Calculated properties

[r2SCAN meta-GGA] MgZnRh4O8 (F-43m) (remark: doubtful: it includes the strain energy of another functional's geometry): ΔH_f = -1.35 eV/atom
[SevenNet-0+D3(BJ) (machine-learned potential)] ScIn2Al2N5 (R3m): ΔH_f = -0.87 eV/atom
[DFT-LDA] Sc5Ta5Ge6 (Pm) (remark: doubtful: it includes the strain energy of another functional's geometry): ΔH_f = -0.60 eV/atom
[PET-OMAD-S (machine-learned potential)] In6Al5GaP10As2 (P1): ΔH_f = -0.35 eV/atom